Computed values

PET-OMAD-S (machine-learned potential) run on Ta3WMo3 [R3m], Nb substituting for Ta (site 3 of 3), under -2.25% of biaxial strain in the (0001) plane, 1 in 12 finished: substitution energy = 0.16 eV
PBEsol run on MgP2SnS6, Hg substituting for P in a sheet, 1 in 6 (remark: doubtful) finished: substitution energy = 2.36 eV
r²SCAN run on iridium(IV) oxide (IrO2) [P4_2/mnm], tungsten-on-iridium substitution, 1 in 8 (remark: doubtful) finished: substitution energy = -3.77 eV
PBE run on Mg2AgZn [Fm-3m], copper-on-silver substitution, 1 in 8 finished: substitution energy = 0.34 eV
r²SCAN run on Zn3Al2S6 [R3], arsenic-on-sulfur substitution (site 3 of 4), 1 in 18 finished: substitution energy = 2.51 eV
PBEsol run on LaYNb2O8 [C2], molybdenum-on-niobium substitution (site 2 of 2), 1 in 4 finished: substitution energy = 3.22 eV
PBE run on ordered In0.5Al0.5Sb [P3m1], selenium-on-antimony substitution (site 3 of 6), 1 in 18 (remark: doubtful: it includes the strain energy of another functional's geometry) finished: substitution energy = -0.40 eV
PBE run on ilmenite lithium metaniobate, zinc-on-lithium substitution, 1 in 8 (remark: doubtful: it includes the strain energy of another functional's geometry) finished: substitution energy = 3.01 eV
MACE-MPA-0 (machine-learned potential) run on CaCdGeP2 [P6_3mc], silver-on-cadmium substitution, 1 in 6 finished: substitution energy = 0.52 eV
PET-OMat-S (machine-learned potential) run on TaMoN2 [P3], indium-on-molybdenum substitution (site 2 of 3), 1 in 9 finished: substitution energy = 2.69 eV
PBEsol run on Cs2PtIBr3 [Amm2], S substituting for I, 1 in 4 finished: substitution energy = 1.53 eV
SevenNet-l3i5+D3(BJ) (machine-learned potential) run on tellurium(I) iodide (TeI), chlorine-on-iodine substitution (2-fold site) in a sheet, 1 in 16 finished: substitution energy = -0.27 eV
LDA run on ordered ZrSnS2.5Se1.5 [Cm], chlorine-on-sulfur substitution (site 2 of 3), 1 in 10 finished: substitution energy = -1.09 eV
PBE run on ordered LiTa0.5Nb0.5S3 [Pmc2_1], hafnium-on-tantalum substitution, 1 in 4 finished: substitution energy = -0.49 eV
PET-MAD-S 1.6 (machine-learned potential) run on YGe3 [C2/c], zirconium-on-yttrium substitution, 1 in 8 finished: substitution energy = 0.52 eV
rev-vdW-DF2 run on ordered W0.5Mo0.5SeTe [P3m1], bismuth-on-tellurium substitution (site 3 of 4), 1 in 12 finished: substitution energy = 1.51 eV
LDA run on InB2N3 [P3m1], germanium-on-indium substitution (site 2 of 2), 1 in 8 (remark: doubtful: it includes the strain energy of another functional's geometry) finished: substitution energy = -2.21 eV
PBEsol run on RuNiSi4 [P4/mmm], gold-on-ruthenium substitution, 1 in 4 finished: substitution energy = 1.22 eV
r²SCAN run on WSiO4 [I-4m2], antimony-on-tungsten substitution, 1 in 4 (remark: doubtful: it includes the strain energy of another functional's geometry) finished: substitution energy = 1.75 eV
PBEsol run on ZnZrO3 [R3c], In substituting for Zn, 1 in 8 finished: substitution energy = 1.81 eV
r2SCAN+rVV10 run on Si4GeC3 [P-43m], phosphorus-on-germanium substitution, 1 in 4 (remark: doubtful: it includes the strain energy of another functional's geometry) finished: substitution energy = -2.69 eV
r²SCAN run on ordered Sc0.5Al0.5N [R-3m], selenium-on-nitrogen substitution, 1 in 14 (remark: doubtful: it includes the strain energy of another functional's geometry) finished: substitution energy = 4.50 eV
SevenNet-0 (machine-learned potential) run on indium gallium zinc oxide (InGaZnO4) [R3m], cadmium-on-zinc substitution, 1 in 7 finished: substitution energy = 1.01 eV
PET-OMat-S (machine-learned potential) run on ordered PtS0.5TeSe0.5 [P3m1], iodine-on-sulfur substitution, 1 in 4 (remark: doubtful: it includes the strain energy of another functional's geometry) finished: substitution energy = 0.35 eV
PET-OMat-S (machine-learned potential) run on marcasite-type ruthenium diantimonide, copper-on-ruthenium substitution, 1 in 8 finished: substitution energy = 1.16 eV
PBE run on PbSiGe2 [R3m], Sb substituting for Ge (next to 1 Pb and 3 Si), 1 in 14 finished: substitution energy = 0.26 eV
SevenNet-0 (machine-learned potential) run on La2O3 [C2/m], N substituting for O (12-fold site), under -4.5% of biaxial strain in the (11-20) plane, 1 in 15 finished: substitution energy = 5.03 eV
PBEsol run on GaAlO3 [R32], cerium-on-aluminum substitution, 1 in 8 finished: substitution energy = 1.91 eV
PBE run on GaAl5N3P3 [Cm], Ge substituting for Al (site 1 of 5), 1 in 15 finished: substitution energy = 3.04 eV
PET-OMAD-S (machine-learned potential) run on La [I4/mmm], Zr substituting for La, 1 in 36 (remark: doubtful: it relaxed to a cell whose proportions differ from the given one's by over 8%) finished: substitution energy = -0.98 eV
TPSS run on HgMg4ZnS4Se2 [Cm], bismuth-on-sulfur substitution (site 1 of 4), 1 in 8 (remark: doubtful: it includes the strain energy of another functional's geometry) finished: substitution energy = 3.54 eV
PBEsol run on Cr3Si-type Mo3Os, iron-on-osmium substitution, 1 in 8 finished: substitution energy = 0.26 eV